Cu2Al (space group P-62m) by DFT-r2SCAN → mean atomic volume 12.5 Å³ per atom